{"compound": "In2MnZnF6", "space_group": "Fm-3m", "system": "+2% biaxial strain in the (110) plane, other dimensions held", "method": "OFR2", "largest single-site spin moment (m_max) [μ_B]": 4.575}